DFT results

formula & symmetry & case & functional & remark & result \\
\hline
In-Ga-Zn oxide (amorphous, 3:1:1 metal atomic ratio) & - & O atom (bonded to 2 In and 2 Zn; 2.90 Å from the defect) at an O vacancy (charge 0; the missing O was bonded to 2 In and 2 Zn; nearest metals Zn at 1.5 Å, In at 1.9 Å, In at 2.3 Å, Zn at 2.3 Å and Zn at 3.5 Å) & LAK on r2SCAN geometries & such values missed their lab check; a learned potential made the glass; it may ionize in a larger cell & C_Q(¹⁷O) 1.36 MHz \\
reaction of H3PO4 with Sc(OH)F(H2O)–NHSc(OH)2(H2O) (model compound for ScN) that cleaves the Sc–N linkage in aqueous solution & - & 3 additional explicit water molecules, 1 M etchant, pathway in which the metal first binds the incoming group & ωB97M-V/C-PCM//B3LYP-D4 & this method missed its lab check; the metal has fewer neighbors than in many solids, so may react far more easily than its film; the metal may hold too few waters; ωB97M-V's barriers on metals are below measured ones; forms with a further bridge, which can be much lower, were left out & largest free energy barrier at 25 °C measured from the reactants or any preceding on- or off-pathway minimum 55.3 kJ mol⁻¹; log10 k (Eyring, per bond, k in s⁻¹, 25 °C, 1 M etchant) 3.1 \\
amorphous Ga-Zn-O with Ga:Zn = 1:5 & - & O atom (neighbours Ga at 1.84 Å (which has 4 O), Zn at 1.90 Å (4 O), Zn at 1.98 Å (4 O)), pristine structure from quench run 2, 1 eV line broadening, absolute energy scale set by the measured peak of ZnO & r2SCAN with a full core hole & such values missed their lab check; a learned potential made the glass & X-ray absorption onset E_onset at the O K edge (0.25 Mb criterion) 532.11 eV; center of mass of the O K-edge XAS spectrum between 528 and 548 eV 538.36 eV; location of the 1st of 2 maxima in the O K-edge absorption cross-section 537.0 eV; energy of the 2nd of 2 maxima in the oxygen K-edge X-ray absorption spectrum 539.6 eV \\
amorphous InGaZnO4 of low density (5.53 g/cm³) & - & Zn atom (bonded to 5 O; 2.46 Å from the defect) at two interstitial H from a split H2 (charge 0; as one H on metal and a hydroxyl; the metals nearest to either H are Zn at 1.6 Å, Ga at 2.4 Å, Zn at 2.5 Å, Ga at 2.6 Å and Zn at 2.7 Å) & DFT (r2SCAN) & not checked against measurements; a learned potential made the glass; with the core hole its sign may differ & Zn 1s binding energy shift without final-state effects, relative to the Zn average in the defect-free film 0.08 eV; initial-state contribution to the Zn 1s binding energy shift, referenced to the same atom with no defect present 0.39 eV \\
In-Ga-Zn oxide (amorphous, 1:3:6 metal atomic ratio) & - & O atom (bonded to 1 In, 1 Ga and 2 Zn at 1.94 to 2.27 Å), undefected host, quenched structure no. 5 & DFT (r2SCAN) & such values missed their lab check; a learned potential made the glass & C_Q(¹⁷O) -2.56 MHz; EFG tensor asymmetry 0.72 \\
aqueous cleavage of the Si-Sb bond of SiF3-SbH2 (a cluster model of antimony-doped silicon) by water & - & 3 additional explicit water molecules, pure water, associative mechanism & PBE0-D3(BJ)/SMD//B3LYP-D4 & this method missed its lab check; the change with temperature is unreliable & base-10 logarithm of the per-bond Eyring rate (s⁻¹) in neat water at 80 °C 2.5; base-10 logarithm of the per-bond Eyring rate (s⁻¹) in neat water at 160 °C 3.1 \\
bixbyite In2O3 & Ia-3 & Mn on In's site, C2-symmetric In site, charge +1, 3 unpaired electrons, no free-carrier scattering, 1e20 defects/cm³ & r2SCAN + T-matrix and Boltzmann transport & this method missed its lab check on dopants that give free carriers; the defect's scattering is probably a little low; leaves out scattering by the defect's spin or reorientation & mean defect-induced phonon scattering rate at 0.5 THz 0.017 ns⁻¹; mean defect-induced phonon scattering rate at 1 THz 0.27 ns⁻¹; mean defect-induced phonon scattering rate at 1.5 THz 1.4 ns⁻¹; mean defect-induced phonon scattering rate at 2 THz 4.7 ns⁻¹; mean defect-induced phonon scattering rate at 3 THz 36 ns⁻¹; mean defect-induced phonon scattering rate at 4 THz 52 ns⁻¹ \\
bare ZnO(10-10) in the wurtzite structure & - & ordered monolayer of the thiol C7H8S (R-SH → RS* + H*, R = benzyl, H* on a surface anion), surface density 2.98 molecules per nm², 1 in each cell & rev-vdW-DF2 & not checked against measurements & energy of reaction per attached molecule starting from the unfunctionalised substrate and the gas (negative if downhill) -2.29 eV; reaction energy per unit area relative to the uncoated surface and gas-phase molecules (negative = favorable) -6.8 eV/nm² \\
α-cristobalite SiO2(101) with 4.9 single silanols per nm² & - & gain peak (mostly the O-H stretch of hydrogen-bonded OH bonded to Si; the lower in wavenumber of 2 such) in the infrared difference spectrum (after less before, reacting groups only, field normal to the surface, 20 cm-1 line width) of the step O-H* + SiMe3(OMe) → O-SiMe2(OMe)* + CH4, 1.6 nm² cell & r2SCAN+rVV10 & such values missed their lab check in r2SCAN+rVV10; the product may have lower forms & harmonic frequency 3427 cm^-1 \\
V_O near an interface of Hf0.5Zr0.5O2/SiO2/Si(001) & - & 0.1 Å into the amorphous Hf0.5Zr0.5O2 from interface 2, the first interface of SiO2 with Hf0.5Zr0.5O2, at a site bonded to 1 Si + 2 Zr & DFT (r2SCAN) & one site in one model; the defect moves or rebonds away from this site; includes a wider rearrangement of the stack; a lower state of another sort isn't counted; not converged with the cell's size; a lower structure may be missing; the same calculation in HSE06 missed its lab check & (+2/0) charge transition level above the Si VBM 0.42 eV \\
theta-Al2O3 & #12 & vacancy–N defect pair (V_Al–N_O), +3 charge state, total spin 1/2, 4-fold coordinated Al site (mean Al–O distance 1.77 Å) and 3-fold coordinated O site (mean O–Al distance 1.83 Å), approximate point group Cs & hybrid DFT (HSE06) & - & sum of Al atomic spin populations 0.02 electrons; sum of N atomic spin populations 0.50 electrons; sum of O atomic spin populations 0.48 electrons \\
dangling bond on a Ga atom bonded to three N, with Br added, near the interface of SiO2 on the polar orientations of GaN & - & interface 1 (SiO2 on Ga-polar GaN(0001)), 0.7 Å into the GaN & HISS & one site in one model; a metastable level in HSE06; a lower structure may be missing; the passivant also bonds to other atoms; the passivant doesn't stay bonded at the defect; the defect moves or rebonds away from this site; a nearby site is lower; a lower state of another sort isn't counted; the same calculation in HSE06 missed its lab check & (+1/0) charge transition level above the VBM of GaN 0.84 eV \\